Simulation summary

| Compound | Symmetry | System | Theory | Result | experimental value |
|---|---|---|---|---|---|
| SrHfCO | R3m | - | PBE | cell parameter a 3.429 angstrom; c lattice constant 17.88 angstrom; calculated density 8.050 g/cm^3; average nearest-neighbor distance ⟨d$_{NN}$⟩ 2.363 angstrom; shortest Hf–neighbor distance in the first coordination shell 2.222 angstrom; longest center-to-vertex distance in the Hf coordination polyhedron 2.442 angstrom | - |
| ordered MoSe$_{1.5}$Te$_{0.5}$ | P3m1, trigonal | uniaxial [11-20] strain of -2.4% | PBE+D3(BJ) | cell parameter a 3.323 angstrom; c lattice constant 13.02 angstrom; calculated density 7.533 g/cm^3; average nearest-neighbor distance ⟨d$_{NN}$⟩ 2.551 angstrom; shortest Mo–neighbor distance in the first coordination shell 2.516 angstrom; longest center-to-vertex distance in the Mo coordination polyhedron 2.711 angstrom | - |
| InB$_{2}$AlP$_{4}$ | Amm2, orthorhombic | uniaxial [001] strain of +2% | PBEsol | cell parameter a 3.494 angstrom; unit-cell edge length b 6.987 angstrom; c lattice constant 21.91 angstrom; calculated density 3.566 g/cm^3; average nearest-neighbor distance ⟨d$_{NN}$⟩ 2.137 angstrom; shortest B–neighbor distance in the first coordination shell 2.025 angstrom | - |
| TaNbO$_{5}$ | I4mm, tetragonal | - | PBE | cell parameter a 5.280 angstrom; c lattice constant 9.637 angstrom; calculated density 4.374 g/cm^3; average nearest-neighbor distance ⟨d$_{NN}$⟩ 1.916 angstrom | - |
| NaSmS$_{2}$ | P4/mmm, tetragonal | (001) plane strained biaxially by -2.4% | PBE | cell parameter a 3.994 angstrom; c lattice constant 5.616 angstrom; calculated density 4.401 g/cm^3; average nearest-neighbor distance ⟨d$_{NN}$⟩ 2.808 angstrom; shortest Na–neighbor distance in the first coordination shell 2.808 angstrom; longest center-to-vertex distance in the Na coordination polyhedron 2.824 angstrom | - |
| HfTi$_{2}$VO$_{8}$ | P2, monoclinic | - | PBEsol | cell parameter a 4.610 angstrom; unit-cell edge length b 5.511 angstrom; c lattice constant 4.957 angstrom; calculated density 5.977 g/cm^3; average nearest-neighbor distance ⟨d$_{NN}$⟩ 1.877 angstrom; angle β between the conventional lattice vectors a and c 91.57 ° | - |
| rutile HfO2 | P42/mnm | +2% biaxial strain in the (001) plane | PBE | cell parameter a 4.957 angstrom; c lattice constant 3.188 angstrom; calculated density 8.926 g/cm^3; average nearest-neighbor distance ⟨d$_{NN}$⟩ 2.099 angstrom; shortest O–neighbor distance in the first coordination shell 2.099 angstrom; longest center-to-vertex distance in the O coordination polyhedron 2.139 angstrom | unstrained HfO2 (phase not stated): density 10.2 g/cm³ |
| Fe5Ni | C2/m | -1.2% uniaxial strain along [010] | PBEsol | cell parameter a 8.893 angstrom; unit-cell edge length b 2.805 angstrom; c lattice constant 5.608 angstrom; calculated density 8.455 g/cm^3; average nearest-neighbor distance ⟨d$_{NN}$⟩ 2.426 angstrom; shortest Fe–neighbor distance in the first coordination shell 2.425 angstrom | - |